Q: What does DFT-r2SCAN give for a substitutional silver impurity at the cadmium site in tetragonal Yb<sub>2</sub>CdS<sub>4</sub> in #141 (1 in 4)?
A: The lattice constant a is 7.852 Å, the lattice constant c is 11.08 Å, the mean distance from the doped site to its 4 nearest neighbours is 2.530 Å and the change in volume per atom is -0.648 %.

Task: estimate the DFT-r2SCAN result for a substitutional ruthenium impurity at the iridium site (site 1 of 2) in orthorhombic TaWIr<sub>3</sub>Co<sub>3</sub> in #38 (1 in 12).
Answer: lattice constant a 4.279 Å, lattice constant b 5.394 Å, lattice constant c 9.164 Å, mean distance from the doped site to its 12 nearest neighbours 2.652 Å and change in volume per atom -0.156 %